[r2SCAN+rVV10] hexagonal Pd3V4 [P6/mmm, #191]: E_form = 0.01 eV atom⁻¹
[r2SCAN] (010)-oriented monoclinic C4HfMoNb2 surface [C2/m, #12], 4.7 Å film: mean NN distance = 2.127 Å, distance between the top and bottom atomic planes of the slab = 3.214 Å, separation of the closest pair of atoms = 2.081 Å
[HSE06] (10-10)-oriented trigonal Ir2Sn2Zn surface [P-3m1, #164], 11.3 Å film (remark: doubtful): work function = 4.62 eV
[vdW-DF3-opt2] cubic IrSn2 [Fm-3m, #225], point defect Bi_Sn, 1 in 16: DOS near EF (about ±0.4 eV) = 0.440 states/eV per atom
[r2SCAN] Zr3InC [C2/m], (100) surface, 9.7 Å film: E_surf = 1.73 J m-2
[PBEsol] triclinic AuCdKSe2 [P-1, #2], point defect Ba_K, 1 in 6: ΔE_sub = -0.61 eV
[HSE06] (010)-oriented orthorhombic ordered Hg0.5Zn0.5S surface [Pna2_1, #33], 11.9 Å film: E_surf = 0.28 J m-2
[r2SCAN+rVV10] (110)-oriented orthorhombic CoPtW surface [Imm2, #44], 10.9 Å film: calculated electronic band gap = 0.00 eV
[HSE06] Ir3PtGe4 [Pm]: DOS near EF (about ±0.4 eV) = 0.246 states/eV per atom
[vdW-DF] (110)-oriented cubic CuGaHfSc surface [F-43m, #216], 4.6 Å film: DOS near EF (about ±0.2 eV) = 1.552 states/eV per atom, max. atomic spin moment ms = 0.000 μ_B
[PBEsol+DMFT] Fe13Ge3 [Pm-3m], Co substituting for Ge, 1 in 6: long-time d-shell moment in the paramagnet (maximum over sites) = 2.375 μ_B, max. d-shell μ_inst = 2.627 μ_B
[r2SCAN] La3VAlS7 [P63], neutral La vacancy, 24-atom cell (remark: not the ground state): total spin magnetic moment of the cell = 3 μ_B, max. atomic spin moment ms = 1.571 μ_B
[HSE12] (010)-oriented orthorhombic Ag5Cu surface [Amm2, #38], 8.4 Å film: DOS near EF (about ±0.2 eV) = 0.233 states/eV per atom
[r2SCAN] tetragonal Al5CoTaTi3 [P4mm, #99], neutral point defect Al_Ti (site 2 of 3), 40-atom cell, from the pure elements: formation energy = 0.40 eV
[r2SCAN] Sn2GeN4 [Imma] (remark: doubtful: two programs disagree under PBEsol): enthalpy of mixing ΔH_mix from the Fd-3m end members Ge3N4 and Sn3N4 = 56.64 meV atom⁻¹
[PBEsol] NbReS2Te2 [Imm2], (110) surface, 15.3 Å film: mean NN distance = 2.476 Å, distance between the top and bottom atomic planes of the slab = 14.68 Å, separation of the closest pair of atoms = 2.302 Å
[BEEF-vdW] (100)-oriented monoclinic bismuth oxyselenide surface [C2/c, #15], 16.5 Å film (remark: doubtful: it includes the strain energy of another functional's geometry): E_surf = 0.23 J m-2
[WC] (101)-oriented tetragonal Au3Ca2Sr surface [P4/mmm, #123], 10.3 Å film: work function = 2.17 eV
[PBEsol] Ba3Ga3Si2NbO14 [P321], H substituting for O (site 1 of 3), 7.14% H (remark: doubtful): total spin magnetic moment of the cell = 0.500 μ_B, max. atomic spin moment ms = 0.250 μ_B
[r2SCAN] In4GaAsSb4 [R3m], neutral As-on-In antisite (site 1 of 4), 30-atom cell, from the pure elements: formation energy = 1.63 eV
[r2SCAN+rVV10] cubic Fe4LaO12Sr3 [Im-3m, #229], neutral point defect C_i, 40-atom cell (remark: doubtful): total spin magnetic moment of the cell = 34.18 μ_B
[CAM-B3LYP] Ra2FeTaO6 [Fm-3m], Cl substituting for O, 1 in 24 (remark: not the ground state; doubtful): calculated largest energy gap near the Fermi level = 2.697 eV
[LDA] Li12Cu3Se2Br13 [Cm], far pair (remark: doubtful: it includes the strain energy of another functional's geometry): E(pair) − E(isolated defects) = 1.739 eV
[HSE06+D3(BJ)] monoclinic Se2Te [C2, #5], neutral point defect O_i, 24-atom cell, Te-rich (remark: doubtful: it includes the strain energy of another functional's geometry): formation energy = -0.08 eV
[r2SCAN] L12 Co3Ti, point defect Li_Co, 1 in 24 (remark: doubtful): a = 3.592 Å, average bond length at the dopant site (12 nearest neighbors) = 2.582 Å, ΔV/V (per-atom volumes) = 0.503 %
[r2SCAN+D3(BJ)-ATM] trigonal Cd2SeTe2Zn [P3m1, #156], point defect I_Te (site 3 of 4), 1 in 16: ΔE_sub = 0.75 eV
[PET-OMat-S (machine-learned potential)] tetragonal Ge2NiPtRh2 [P-4m2, #115]: volume = 15.6 Å³/atom
[r2SCAN] monoclinic Cd2S3SeZn2 [P2, #3], point defect I_Se, 1 in 4: a = 8.125 Å, unit-cell edge length b = 5.757 Å, length of lattice vector c = 9.088 Å, average bond length at the dopant site (4 nearest neighbors) = 2.896 Å, ΔV/V (per-atom volumes) = 3.149 %
[rVV10] monoclinic I2S2Zr [C2/m, #12]: E_form = -1.22 eV atom⁻¹
[r2SCAN] (11-20)-oriented rhombohedral Co5Rh2 surface [R-3m, #166], 3.8 Å film: work function = 4.36 eV
[PBEsol] trigonal Be2SSe5Zn4 [P3m1, #156]: calculated largest energy gap near the Fermi level = 1.754 eV, calculated highest occupied to lowest unoccupied eigenvalue gap = 1.754 eV
[HSE06] (101)-oriented tetragonal CHf2In2Ti4 surface [I4/mmm, #139], 9.8 Å film: work function = 4.35 eV